Al on the Ni site at the (011) twin boundary in MnP-type NiSi, most open Ni substitutional site, solute coverage 1/0.66 nm⁻²
functional: r2SCAN
remark: not checked against measurements
E_seg vs. substitutional solute in bulk NiSi (E_seg < 0: segregation favored): -0.68 eV